{"compound": "Sn3Ga3Au2CuZr3", "space_group": "P-1, no. 2", "method": "LDA", "remark": "doubtful: it includes the strain energy of another functional's geometry", "energy relative to the composition-weighted average of ZrAuGaSn and ZrCuGaSn in their Pmmm forms [meV atom⁻¹]": 4.558}